Computed values

crystal & space group & system & theory & remark & E$_{surf}$ [J/m^2] \\
\hline
intermetallic WPd$_{3}$Cu$_{2}$ & P4/mmm, tetragonal & (110) facet, 3.9 Å film & r²SCAN & - & 1.99 \\
intermetallic TaRh$_{2}$ & Cmmm, orthorhombic & (010) facet, 11.9 Å film & rev-vdW-DF2 & doubtful: it includes the strain energy of another functional's geometry & 2.93 \\
CsAlTe2 & I4/mcm & (100) surface, 13.4 Å film & GGA-PBEsol & - & 0.18 \\
KCl$_{2}$ (potassium chloride) & C2/m, monoclinic & (010) facet, 8.7 Å film & GGA-PBEsol & - & 0.29 \\
PdSe2 & Pa-3 & (010) surface, 15.0 Å film & GGA-PBEsol & - & 0.39 \\
intermetallic Nb$_{2}$Co$_{2}$In & P4/mbm, tetragonal & (100) facet, 10.5 Å film & PET-OMat-S (machine-learned potential) & - & 1.94 \\
Gd2CuO4 & I4/mmm & (100) surface, 5.8 Å film & GGA-PBEsol & - & 1.31 \\
Fe$_{5}$Si (iron silicide) & P4/mmm, tetragonal & (110) facet, 7.9 Å film & HSEsol & doubtful: it includes the strain energy of another functional's geometry & 2.06 \\
PbHg$_{4}$Se$_{5}$ (lead mercury selenide) & Imm2, orthorhombic & (100) facet, 6.6 Å film & HISS & doubtful: it includes the strain energy of another functional's geometry & 0.19 \\
intermetallic BaRh$_{2}$Zn & R$\bar{3}$m, rhombohedral & (11$\bar{2}$0) facet, 4.4 Å film & HSE & doubtful: it includes the strain energy of another functional's geometry & 1.03 \\
intermetallic BaMgAg & I4/mmm, tetragonal & (100) facet, 4.7 Å film & GGA-PBEsol & - & 0.55 \\
Au$_{5}$Zn$_{4}$Ge (gold zinc germanide) & P4/mmm, tetragonal & (110) facet, 9.1 Å film & optPBE-vdW & doubtful: it includes the strain energy of another functional's geometry & 0.59 \\